At the r2SCAN level, CuSrAs in #194 shows a shortest Cu–As bond length of 2.45 Å and a shortest Sr–Cu bond length of 3.26 Å.

At the r²SCAN+rVV10 level, CrBiS2 in #11 shows a shortest Cr–S bond length of 2.39 Å and a shortest Bi–S bond length of 2.79 Å.

At the r²SCAN+rVV10 level, PtSr6N in #12 shows a shortest Sr–N bond length of 2.64 Å and a shortest Sr–Pt bond length of 2.95 Å.

According to r2SCAN, Bi2Si3O9 in #176 has a shortest Si–O bond length of 1.61 Å and a shortest Bi–O bond length of 2.15 Å.

At the r²SCAN+rVV10 level, CdPb2O2IBr in #8 shows a shortest Cd–O bond length of 2.16 Å, a shortest Pb–O bond length of 2.28 Å, a shortest Cd–Br bond length of 2.86 Å and a shortest Cd–I bond length of 3.08 Å.

According to r²SCAN+rVV10, GaSBr in #29 has a shortest Ga–Br bond length of 2.28 Å and a shortest Ga–S bond length of 2.30 Å.

According to r²SCAN+rVV10, CuGeO3 (copper metagermanate) in #12 has a shortest Ge–O bond length of 1.76 Å and a shortest Cu–O bond length of 1.94 Å.

At the r²SCAN+rVV10 level, Y(NO3)3 (yttrium(III) nitrate) in #14 shows a shortest N–O bond length of 1.22 Å and a shortest Y–O bond length of 2.32 Å.